Q: What does PBEsol give for Li3BiO4 (space group I-42m, no. 121)?
A: The bulk modulus is 60 GPa.